DFT results

Calculations on Au4 In2 Rb1 (I4/mcm) (uniaxial strain ∥ [001]: +1.6%, transverse dimensions constant) with DFT-r2SCAN (remark: doubtful) yield an elastic strain energy of 3.421 meV atom⁻¹.
With PET-OMat-S (machine-learned potential), we obtain for ordered Hf0.5Ti0.5WO4 (P2/m) (+2.4% isotropic strain within the (001) plane) (remark: doubtful: it relaxed to a cell whose proportions differ from the given one's by over 8%) an elastic strain energy of 11.02 meV atom⁻¹ and an avg. in-plane stress (+ = tension) of 6.144 GPa.
With DFT-PBE, we obtain for F3 O4 P1 Sn3 (R3) (uniaxial strain ∥ [1-100]: +1.6%, transverse dimensions constant) an elastic strain energy of -0.070 meV atom⁻¹ and a uniaxial stress (tension positive) of 0.342 GPa.
With DFT (LDA), we obtain for In3Ga2Sb5 (R3m) (-1.5% biaxial strain in the (0001) plane) an elastic strain energy of 4.595 meV atom⁻¹ and an avg. in-plane stress (+ = tension) of -1.612 GPa.
Calculations on Cr2 I1 P1 (Pmn2_1) (uniaxial strain ∥ [001]: +2%, transverse dimensions constant) with SevenNet-l3i5 (machine-learned potential) (remark: doubtful) yield an elastic strain energy of 4.089 meV atom⁻¹ and a uniaxial stress (tension positive) of 3.486 GPa.
With DFT-PBEsol, we obtain for In4P3As (Cm) (+1% biaxial strain in the (001) plane) an elastic strain energy of 1.668 meV atom⁻¹ and an avg. in-plane stress (+ = tension) of 1.025 GPa.
With DFT-PBE, we obtain for barium monogermanide (BaGe) (Cmcm) (uniaxial strain ∥ [001]: -2%) (remark: doubtful: it includes the strain energy of another functional's geometry) an elastic strain energy of 7.661 meV atom⁻¹.
Calculations on ordered PbS0.2Te0.8 (I4/mmm) (-0.75% isotropic strain within the (001) plane) with PET-OMat-S (machine-learned potential) yield an elastic strain energy of 1.268 meV atom⁻¹ and an avg. in-plane stress (+ = tension) of -0.814 GPa.